1. reaction MoO2(acac)2* → MoO2(CH3C(O)CC(CH3)O)(acac)* + H* on Mo(110) precovered with 14.3 Zn per nm², 1.75 nm² cell, acac: acetylacetonate: r²SCAN+rVV10//rev-vdW-DF2 (remark: the same calculation in rev-vdW-DF2 missed its lab check on clean surfaces' barriers; it binds differently on the clean surface) ΔE_TS relative to the clean surface (gas-phase reference for both) 5.76 eV
2. the reaction Si2H6* → SiH3SiH2* + H* on Si-terminated PtSi(011) (axes b < a < c) precovered with 6.3 Cl per nm², 1.58 nm² cell: optB88-vdW//rev-vdW-DF2 (remark: the same calculation in rev-vdW-DF2 missed its lab check on clean surfaces' barriers; the clean surface was searched harder than the layer; it binds differently on the clean surface) ΔE_TS relative to the clean surface (gas-phase reference for both) 0.30 eV
3. the reaction Rh(C2H4)2(Cp)* → Rh(C2H4)2* + (Cp)* on Rh(111) precovered with 3.8 NH per nm², 1.57 nm² cell: RPBE//rev-vdW-DF2 (remark: the clean surface's value is doubtful; only an estimate, as no saddle converged) ΔE_TS relative to the clean surface (gas-phase reference for both) 1.12 eV
4. reaction N2H4* → 2 NH2* on Ir(111) precovered with 1.9 hfac per nm², 1.61 nm² cell, hfac: hexafluoroacetylacetonate: RPBE//rev-vdW-DF2 (remark: the barrier may be too low, as DFT didn't follow the whole path; the clean surface's cell may differ in width) ΔE_TS relative to the clean surface (gas-phase reference for both) 0.13 eV
5. reaction Si3H8* + F* → SiH3SiH2SiH2* + HF* on Si-terminated C54-TiSi2(111) precovered with 13.2 F per nm², simulation cell of 1.36 nm² in the surface plane: optB88-vdW//rev-vdW-DF2 (remark: the same calculation in rev-vdW-DF2 missed its lab check on clean surfaces' barriers; the layer has a lower arrangement that the search missed; the barrier may be too high, as the path starts above the reactants' lowest state; the surface itself rearranges; the layer rearranges into a lower form than its reference; the search may have missed a lower arrangement of the layer; may include a further rebuilding of the surface; the layer is metastable; it binds differently on the clean surface) ΔE_TS relative to the clean surface (gas-phase reference for both) 0.42 eV
6. decomposition of SiH3N(CH3)2* to SiH2N(CH3)2* + H* on Ni/Si-terminated NiSi(111) preloaded with 1.9 (Cp)/nm², simulation cell of 1.54 nm² in the surface plane: RPBE//rev-vdW-DF2 (remark: the saddle has no imaginary mode on a rigid slab; the saddle is mainly another motion than the bond's breaking; the clean surface's cell may differ in width; the clean surface's value is doubtful) ΔE_TS relative to the clean surface (gas-phase reference for both) 0.61 eV
7. the reaction SiH2I2* → SiHI2* + H* on Si-terminated tetragonal WSi2(112) precovered with 4.8 CH3 per nm², 1.24 nm² cell: rev-vdW-DF2 (remark: this method missed its lab check on clean surfaces' barriers; the surface itself rearranges; the layer rearranges into a higher form than its reference, and a lower one may exist; it binds differently on the clean surface) ΔE_TS relative to the clean surface (gas-phase reference for both) 1.22 eV
8. Al(CH3)2Cl* → Al(CH3)Cl* + CH3* on CH3-precovered (7.5 nm⁻²) Al/Ni-terminated NiAl(110), simulation cell of 0.94 nm² in the surface plane: rev-vdW-DF2 (remark: this method missed its lab check on clean surfaces' barriers; the layer has a lower arrangement that the search missed; the barrier may be far too high, as the path may not begin at the reactant's lowest pose; the saddle has no imaginary mode on a rigid slab; the layer rearranges into a higher form than its reference, and a lower one may exist; it binds differently on the clean surface) ΔE_TS relative to the clean surface (gas-phase reference for both) 1.41 eV
9. reaction Ru(tmm)(CO)3* → Ru(tmm)(CO)2* + CO* on Ru(10-15) precovered with 8.9 NH per nm², 1.69 nm² cell, tmm: trimethylenemethane: optB88-vdW//rev-vdW-DF2 (remark: the same calculation in rev-vdW-DF2 missed its lab check on clean surfaces' barriers; the clean surface's value is doubtful) ΔE_TS relative to the clean surface (gas-phase reference for both) 2.77 eV
10. MoOCl4* dissociation into MoCl4* and O* on the Si-terminated (112) surface of tetragonal MoSi2 with 7.3 preadsorbed H atoms per nm², simulation cell of 1.24 nm² in the surface plane: RPBE//rev-vdW-DF2 (remark: the barrier may be too high, as the path starts above the reactants' lowest state; the surface itself rearranges; the layer rearranges into a higher form than its reference, and a lower one may exist; the clean surface's value is doubtful) ΔE_TS relative to the clean surface (gas-phase reference for both) 1.80 eV
11. the reaction Co(Me-amd)2* → Co(CH3NC(CH3)NCH2)(Me-amd)* + H* on Co/Si-terminated CoSi(100) precovered with 14.1 Si per nm², 1.56 nm² cell, Me-amd: N,N'-dimethylacetamidinate: optB88-vdW//rev-vdW-DF2 (remark: the same calculation in rev-vdW-DF2 missed its lab check on clean surfaces' barriers; the surface itself rearranges; the clean surface was searched harder than the layer; it binds differently on the clean surface) ΔE_TS relative to the clean surface (gas-phase reference for both) 1.23 eV
12. reaction Ti(CH3)Cl3* → Ti(CH2)Cl3* + H* on Al-terminated γ-TiAl(110) precovered with 8.8 Cl per nm², simulation cell of 1.37 nm² in the surface plane: r²SCAN+rVV10//rev-vdW-DF2 (remark: the same calculation in rev-vdW-DF2 missed its lab check on clean surfaces' barriers; the layer has a lower arrangement that the search missed; the surface itself rearranges; counts from the reactant's rearranged layer; the search may have missed a lower arrangement of the layer; may include a further rebuilding of the surface; the layer is metastable; the slab's lower magnetic state isn't used; it binds differently on the clean surface) ΔE_TS relative to the clean surface (gas-phase reference for both) 1.88 eV
13. cleavage of RhCl3* into RhCl2* and Cl* on RhAl(110) with Al/Rh termination and 5.9 preadsorbed Cl per nm², simulation cell of 1.01 nm² in the surface plane: r²SCAN+rVV10//rev-vdW-DF2 (remark: the same calculation in rev-vdW-DF2 missed its lab check on clean surfaces' barriers; the saddle has no imaginary mode on a rigid slab) ΔE_TS relative to the clean surface (gas-phase reference for both) 1.57 eV
14. TaBr5(ads) → TaBr4(ads) + Br(ads) on TaSi2(10-12) (Si termination, I precoverage 6.5 nm⁻²), simulation cell of 1.53 nm² in the surface plane: rev-vdW-DF2 (remark: this method missed its lab check on clean surfaces' barriers; the surface itself rearranges; the layer rearranges into a higher form than its reference, and a lower one may exist; the search may have missed a lower arrangement of the layer; the clean surface was searched harder than the layer; only an estimate, as no saddle converged; it binds differently on the clean surface) ΔE_TS relative to the clean surface (gas-phase reference for both) 2.95 eV
15. reaction Si2H6* → 2 SiH3* on Si-terminated IrSi(011) (axes b < a < c) precovered with 5.1 F per nm², simulation cell of 1.57 nm² in the surface plane: rev-vdW-DF2 (remark: this method missed its lab check on clean surfaces' barriers; only an estimate, as no saddle converged; the clean surface's value is doubtful; further bonds break past the saddle) ΔE_TS relative to the clean surface (gas-phase reference for both) -0.30 eV
16. the reaction Co(Me-amd)2* → Co(CH3NC(CH2)NCH3)(Me-amd)* + H* on Si-terminated CoSi2(111) precovered with 16.1 Si per nm², 1.49 nm² cell, Me-amd: N,N'-dimethylacetamidinate: optB88-vdW//rev-vdW-DF2 (remark: the same calculation in rev-vdW-DF2 missed its lab check on clean surfaces' barriers; the clean surface was searched harder than the layer) ΔE_TS relative to the clean surface (gas-phase reference for both) 0.74 eV